Sc5ZrN6 (C2/m) was studied in r2SCAN meta-GGA, where its 300 K resistivity of 8-nm-wide square nanowires calculated with the r²SCAN functional equals 38.6 μΩ cm. BaCu9Au4 (I4/mcm) was studied in r2SCAN meta-GGA, where its 300 K resistivity of 8-nm-wide square nanowires calculated with the r²SCAN functional equals 28.2 μΩ cm. Within r2SCAN meta-GGA, SmNiC₂ (No. 38) is found to have a 300 K resistivity of 8-nm-wide square nanowires calculated with the r²SCAN functional of 48.7 μΩ cm. Within r2SCAN meta-GGA, Ti6HgB8C (R3m) is found to have a 300 K resistivity of 8-nm-wide square nanowires calculated with the r²SCAN functional of 21.3 μΩ cm. HfPd₂Au₃ (No. 12) was studied in r2SCAN meta-GGA, where its 300 K resistivity of 8-nm-wide square nanowires calculated with the r²SCAN functional equals 31.1 μΩ cm. Within r2SCAN meta-GGA, TaNb₂Sn (No. 40) is found to have a 300 K resistivity of 8-nm-wide square nanowires calculated with the r²SCAN functional of 158.6 μΩ cm. Within r2SCAN meta-GGA, Na₂Au (No. 225) is found to have a 300 K resistivity of 8-nm-wide square nanowires calculated with the r²SCAN functional of 65.0 μΩ cm. Lu3SnSe2 (Immm) was studied in r2SCAN meta-GGA, where its 300 K resistivity of 8-nm-wide square nanowires calculated with the r²SCAN functional equals 36.3 μΩ cm. Within r2SCAN meta-GGA, Zr₃RuOs₂ (No. 164) is found to have a 300 K resistivity of 8-nm-wide square nanowires calculated with the r²SCAN functional of 28.5 μΩ cm. Within r2SCAN meta-GGA, Nb3MoN4 (P-6m2) is found to have a 300 K resistivity of 8-nm-wide square nanowires calculated with the r²SCAN functional of 30.0 μΩ cm. Within r2SCAN meta-GGA, MgZr₃N₄ (No. 221) is found to have a 300 K resistivity of 8-nm-wide square nanowires calculated with the r²SCAN functional of 25.7 μΩ cm. Within r2SCAN meta-GGA, Sc₄GeS₃ (No. 123) is found to have a 300 K resistivity of 8-nm-wide square nanowires calculated with the r²SCAN functional of 50.6 μΩ cm.